| compound | symmetry | case | method | result |
|---|---|---|---|---|
| Cs₂Al₂Sb₂O₇ | P3̄m1 | - | r²SCAN | high-frequency dielectric constant 3.05; lattice contribution to the permittivity ε_latt 3.55; optical refractive index 1.75; birefringence 0.081; electronic zero-frequency reflectivity R(0) 0.074; high-frequency polarizability α_∞ 24.6 Å³ per formula unit |
| ZrOsSi | Pnma | electron carriers | HSE06 + spin-orbit coupling | Seebeck coefficient α for a doping density of 1e+18/cm³ at 900 K -17 μV K⁻¹; Seebeck coefficient α for a doping density of 1e+19/cm³ at 900 K -22 μV K⁻¹; Seebeck coefficient α for a doping density of 1e+20/cm³ at 900 K -77 μV K⁻¹; Seebeck coefficient α for a doping density of 1e+21/cm³ at 900 K -169 μV K⁻¹ |
| La₂IrIn₈ | P4/mmm | - | PBEsol + spin-orbit coupling | energy below which phonons contribute half of the electrical resistivity at 77 K 9.8 meV |
| Y₃BiO₆ | Cmc2₁ | - | r²SCAN + spin-orbit coupling | Seebeck coefficient α at 900 K without doping -556 μV K⁻¹ |